formula & symmetry & case & functional & remark & net spin on all the Fe atoms [electrons] & net spin on all the Si atoms [electrons] \\
\hline
diamond cubic Si & Fd-3m & Fe on Si's site, charge 0, spin 2, about Cs symmetry & PBEsol on HSE06 geometries & not a gapped ground state in this method & 3.10 & 0.90 \\